According to PBE+D3(BJ), an As substitutional on C in 3C-silicon carbide [F$\bar{4}$3m] (1 in 27) (remark: doubtful) has a cell spin magnetic moment of 0.333 Bohr magnetons and a max. atomic spin moment m$_{s}$ of 0.002 Bohr magnetons.
According to rVV10, a freestanding sheet of sudovikovite (platinum diselenide) (1 layer) has an electron affinity χ of 4.55 eV.
At the LDA level, ordered In$_{0.5}$Ga$_{0.5}$AlO$_{3}$ [Cm] shows a lattice parameter a of 11.36 Å, a cell parameter along the b axis of 2.984 Å and a cell parameter along the c axis of 6.178 Å.
At the r2SCAN+D3(BJ) level, C substituting for N (site 1 of 8) in GeSi5N8 [Pm] (1 in 24) shows a cell spin magnetic moment of 1 Bohr magnetons and a max. atomic spin moment m$_{s}$ of 0.389 Bohr magnetons.
According to PBE, a neutral Mo vacancy (next to 4 Ir and 8 Mo) in Mo6IrCu [P4/mmm] (32-atom cell, from the pure elements) has a defect formation energy of 2.36 eV.
According to PBEsol, LiAgTaNbO$_{6}$ [R3] has a static dielectric constant κ of 53.8.
According to BLYP, the (010) surface of monoclinic Li2ZrO3 [C2/c] (4.5 Å film) (remark: doubtful: it includes the strain energy of another functional's geometry) has a surface energy γ of 2.49 J m⁻².
According to PBE, CoNi$_{2}$Fe [P4/mmm] has a heat of formation of -0.07 eV/atom.
According to PBEsol, neutral interstitial N in GaAl$_{2}$N$_{3}$ [P$\bar{3}$m1] (24-atom cell, from the pure elements) has a defect formation energy of 4.86 eV.
At the PBE level, a (100)-oriented surface of ScIn$_{3}$Te$_{4}$ [I$\bar{4}$2m] (12.4 Å film) shows an ionisation energy of 4.94 eV.
At the r²SCAN level, Ba$_{4}$SnPbO$_{8}$ [Cmmm] shows a V/N of 17.1 Å^3/atom.
According to PBE, Ir substituting for Pt in Pt2B [P63/mmc] (25% Ir) has a D(E) averaged from about 0.4 eV below to about 0.4 eV above E$_{F}$ of 0.502 states/eV per atom.
At the LDA level, a Pb substitutional on In in InTe (indium monotelluride) [P6$_{3}$/mmc] (under -1.2% of biaxial strain in the (0001) plane, 1 in 16) (remark: doubtful: the moment doesn't fit the electron count, so bands are partly filled on this k-mesh) shows a cell spin magnetic moment of 0.556 Bohr magnetons and a max. atomic spin moment m$_{s}$ of 0.151 Bohr magnetons.
According to PBE0@PBE, a (010)-oriented surface of Al$_{3}$BP$_{4}$ [Cm] (5.6 Å film) has an electron affinity χ of 4.22 eV.
At the r²SCAN level, a neutral Zn interstitial in CdZnO2 [P3m1] (36-atom cell, from the pure elements) (remark: doubtful: it includes the strain energy of another functional's geometry) shows a defect formation energy of 0.97 eV.
Experiment gives NiTiO3 (R-3) an ordered moment of 2.3 μB (for Ni, neutron diffraction). At the PBEsol+U level, ilmenite nickel titanate [R$\bar{3}$] shows a max. atomic spin moment m$_{s}$ of 1.711 Bohr magnetons.